Computed values

Calculations on a sheet of SrGe2P2 (space group R-3m) (2 layers) with BEEF-vdW yield a cleavage energy Ecl of 0.39 J/m².
Calculations on Ni_Ag in α′-Ag₃In (1 of 24 replaced) with HSE (remark: doubtful) yield an electronic DOS in a window of about ±0.4 eV centered on the Fermi energy of 0.286 states/eV per atom.
With BEEF-vdW, we obtain for the (110) surface plane of tetragonal Au₂AgZn (space group No. 123) (10.4-Å-thick slab) (remark: doubtful: it includes the strain energy of another functional's geometry) a specific surface energy of 0.74 J/m².
Calculations on monoclinic Ag₅F₃Br₂ (space group No. 12) with GGA-PBEsol yield a bulk modulus of 52 GPa.